Within r2SCAN+rVV10, the band of the antisymmetric C-H stretch of CH2 bonded to C and Zn (mixed with the antisymmetric C-H stretch of CH3 bonded to C; one mode per cell) at the reacting site after the step Hf-O-H* + ZnEt2 → Hf-O-ZnEt* + C2H6 (earlier: HfCl4 binds at O-H and loses Cl as HCl, then H2O replaces the grafted group's Cl with OH, releasing HCl (three times)) on α-cristobalite SiO2(101) with 4.9 single silanols per nm² (1.6 nm² cell) (remark: such values missed their lab check in r2SCAN+rVV10; the product may have lower forms) is found to have a harmonic vibrational wavenumber ν̃ of 3055 cm-1, a 0→1 transition wavenumber (Morse oscillator estimate) of 2921 cm-1 and a harmonic wavenumber after deuteration (H → D) of 2257 cm-1.